Simulation summary

rutile TiO2 with 2 La for Ti and 1 O vacancy in 8 formula units, lowest arrangement found, (101) film clamped to the lattice of MoO2, space group P1, the ideal rutile cell's axes
functional: r²SCAN+rVV10
remark: not checked against measurements; the rutile cell is probably only metastable; the rutile cell is partly reconstructed; for one orientation of the dopants; the film keeps a shear from its dopants' order; undoped rutile TiO2 comes out much too soft; includes local shifts around the defects
ionic contribution to the polarization based on formal charges: 10.9 μC/cm2

perovskite CaTiO3 with 1 Zn for Ca in 8 formula units, stress-free, space group Pm, pseudocubic axes a ≤ b ≤ c
functional: r²SCAN+rVV10
remark: not checked against measurements; the perovskite cell's tilts and polarity may come from its cation order; the cell is polar, so this may be a frozen ferroelectric's response; includes local shifts around the defects
ionic contribution to the polarization based on formal charges: 25.5 μC/cm2

(Er, Ta) co-doped anatase TiO2 (1 Er_Ti + 1 Ta_Ti in 16 f.u.), most stable configuration found, fully relaxed cell, P1 symmetry, ideal anatase axes with a ≤ b
functional: DFT-PBEsol
remark: not checked against measurements; the cell is polar, so this may be a frozen ferroelectric's response; includes local shifts around the defects
ionic contribution to the polarization based on formal charges: 2.1 μC/cm2

perovskite BaTiO3/BaSnO3 (110) superlattice, 2 and 2 cation planes in turn, stress-free, space group Pma2, pseudocubic axes a ≤ b
functional: DFT-PBEsol
remark: not checked against measurements; the cell is polar, so this may be a frozen ferroelectric's response
ionic contribution to the polarization based on formal charges: 12.6 μC/cm2

perovskite CaTiO3 with 1 Bi and 1 Na both substituting for Ca per 8 formula units, lowest in energy of the configurations tested, no applied stress, space group Pm, referred to pseudocubic axes a ≤ b ≤ c
functional: DFT (LDA)
remark: not checked against measurements; the perovskite cell's tilts and polarity may come from its cation order; the cell is polar, so this may be a frozen ferroelectric's response; includes local shifts around the defects
ionic contribution to the polarization based on formal charges: 8.9 μC/cm2

perovskite BaTiO3 with 1 Cd for Ba in 8 formula units, stress-free, space group Cm, pseudocubic axes a ≤ b ≤ c
functional: r²SCAN+rVV10
remark: not checked against measurements; functionals give different space groups; the cell is polar, so this may be a frozen ferroelectric's response; includes local shifts around the defects
ionic contribution to the polarization based on formal charges: 28.3 μC/cm2

perovskite SrTiO3 with 4 Ba for Sr in 8 formula units, one quasi-random cell, (110) film at 0% biaxial strain, space group Cc, pseudocubic axes a ≤ b
functional: DFT (LDA)
remark: not checked against measurements; for one orientation of the dopants; the cell is polar, so this may be a frozen ferroelectric's response; omits the quantum motion that keeps real SrTiO3 non-polar; includes local shifts around the defects
ionic contribution to the polarization based on formal charges: 12.6 μC/cm2

perovskite SrZrO3 with 1 Sr replaced by Cd in a supercell of 8 formula units, zero-stress geometry, space group Pm, pseudocubic axes labelled so that a ≤ b ≤ c
functional: r²SCAN+rVV10
remark: not checked against measurements; the cell is polar, so this may be a frozen ferroelectric's response; includes local shifts around the defects
ionic contribution to the polarization based on formal charges: 2.3 μC/cm2

perovskite CaTiO3 with 1 La and 1 Na both substituting for Ca per 8 formula units, lowest in energy of the configurations tested, no applied stress, space group Pm, referred to pseudocubic axes a ≤ b ≤ c
functional: r²SCAN+rVV10
remark: not checked against measurements; the perovskite cell's tilts and polarity may come from its cation order; the cell is polar, so this may be a frozen ferroelectric's response; includes local shifts around the defects
ionic contribution to the polarization based on formal charges: 11.9 μC/cm2

W-substituted BaTiO3 perovskite (1 W replacing Ti, 1 Ba vacancy, 8-f.u. cell), lowest-energy config. found, stress = 0, SG R3m, pseudocubic a ≤ b ≤ c
functional: DFT-PBEsol
remark: not checked against measurements; the cell is polar, so this may be a frozen ferroelectric's response; includes local shifts around the defects
ionic contribution to the polarization based on formal charges: 19.4 μC/cm2

perovskite BaZrO3 with 1 Zr replaced by C in a supercell of 8 formula units, stress-free, space group Cm, pseudocubic axes a ≤ b ≤ c
functional: DFT-PBEsol
remark: not checked against measurements; the cell is polar, so this may be a frozen ferroelectric's response; includes local shifts around the defects
ionic contribution to the polarization based on formal charges: 26.0 μC/cm2